Computed values

When the removal of one surface atom as AlCl3(g) on AlN(10-10), with one NH2 on each top Al and one H on each top N, after replacing 6.5 NH2 per nm² by Cl (surface unit cell of 0.93 nm²) is calculated with RPBE//r²SCAN+rVV10 (remark: not checked against measurements; an upper bound), the removal energy (at the easiest site found, with any ligands taken from the surface) is 4.22 eV.
When adsorbed CH$_{3}$NCH$_{2}$ on Ni–Si-terminated NiSi(010) (lattice constants ordered b < a < c) is calculated with detailed balance with unit sticking on rev-vdW-DF2 (remark: this method missed its lab check on binding energies), the log10 of the desorption rate constant in s⁻¹ (200 °C) is -7.0, the log10 of the desorption rate constant in s⁻¹ (300 °C) is -2.6 and the log10 of the desorption rate constant in s⁻¹ (400 °C) is 0.4.
When the reaction Ge-O + HF → Ge-F + H-O of one molecule with one Ge-O bond in vitreous GeO$_{2}$ (at one 1.76 Å bond picked as typical, with the attacked Ge bonded to O at 1.74, O at 1.76, O at 1.76 and O at 1.77 Å, and the leaving O to 2 Ge at an angle of 126° to the bond) is calculated with PBE0-D3(BJ) on r²SCAN+rVV10 geometries (remark: a learned potential made the glass; the attacked bond doesn't fully break), the calculated gap of the cell at Γ (at the transition state) is 5.73 eV and the calculated gap of the cell at Γ (in the product) is 5.66 eV.
When the etch step *Mo + *Cl → MoCl(g) (the Mo is an adatom, and takes Cl from the terrace) on Mo(110) with 0.9 Cl/nm² on the terrace (surface unit cell of 1.12 nm²) is calculated with rev-vdW-DF2//r²SCAN+rVV10 (remark: not checked against measurements), the reaction energy (to the adsorbed products, before desorption) is 0.52 eV.
We ran r²SCAN+rVV10 on 2-atom Mg cluster on the Cu(111) surface (lowest in energy among the flat-lying isomers) and found that its shortest Mg-Mg distance within the cluster is 3.21 Å, its shortest distance to a surface Cu atom is 2.55 Å, its net Bader charge on the cluster is 2.03 e, its net Hirshfeld spin moment on the cluster is 0.0 μB and its adhesion energy against the free cluster frozen in this shape (positive if bound) is 3.83 eV.
When a Ti interstitial in B-Nb$_{2}$O$_{5}$ in C2/c is calculated with r²SCAN with HSE06 band edges + a polaron self-interaction correction (remark: a lower state may be missing; such peaks were too low in GaN), the emission peak if radiative (hole capture at charge +3) is 2.11 eV.
When Ca-doped, O-deficient tetragonal Hf$_{0.5}$Zr$_{0.5}$O$_{2}$ (P42/nmc) with Ca on 3.12% of cation sites and compensating vacancies on 1.56% of O sites (lattice-matched to the polar phase's (111) plane under 0% biaxial strain, own minimum-energy orientation, cation disorder from a single Zr$_{16}$Hf$_{15}$CaO$_{63}$ SQS) is calculated with HSE06 on r²SCAN+rVV10 geometries (remark: not checked against measurements), the highest filled level relative to the polar Pca21 film's (aligned at the anions) is -0.07 eV and the lowest empty level relative to the polar Pca21 film's (aligned at the anions) is 0.46 eV.
When a C atom (in C4H10AlO4; bonded to H, O and 2 C) of the adsorbed product of the step O-AlMe(OiPr)* + O3 → O-Al(OiPr)(CH2-OOOH)* (earlier: AlMe2(OiPr) monomer binds at O-H and loses Me as CH4) on silanol-terminated SiO$_{2}$ (α-cristobalite, (101) face) with 4.9 single ≡Si–OH sites per nm² (0.61 nm⁻² coverage) is calculated with r²SCAN on r²SCAN+rVV10 geometries (remark: the product may have lower forms), the Bader charge of C (ground state) is 0.56 e, the Bader charge of C (with the core hole, counting its charge) is -0.55 e and the adsorbate's gain of Bader electrons with the core hole (which overstates the charge transfer) is 0.08.